Computed values

We ran rev-vdW-DF2//r2SCAN+rVV10 on WF6 adsorbed on a full inhibitor layer of acetic acid (bound by AcOH + OH* → C2H3O2* + H2O; 3.4 per nm²), less one molecule per cell, on amorphous SiO2 film surface with an areal OH density of 4.1/nm² (lateral cell area: 1.45 nm²) (remark: not checked against measurements; one patch of a glass that a learned potential made; the slab has a lower form) and found that its adsorption energy for molecular (undissociated) adsorption, negative if favourable is -0.25 eV.